CuAu-I ordered In0.5Ga0.5As [P-4m2], diffusion of interstitial gold, an ordered alloy, path: the lowest for long-range travel within one plane, charge +1 | DFT-r2SCAN (remark: a rival form or path lies close; not checked against measurements) | migration barrier at a hydrostatic volume change of -1.5% 0.451 eV | migration barrier at a hydrostatic volume change of +1.5% 0.522 eV | migration barrier at -2% biaxial strain in the (001) plane 0.380 eV | migration barrier at +2% biaxial strain in the (001) plane 0.580 eV | migration barrier at -1% strain under uniaxial stress along [100] of the tetragonal cell in the most favourable orientation 0.416 eV | migration barrier at +1% strain under uniaxial stress along [100] of the tetragonal cell in the most favourable orientation 0.463 eV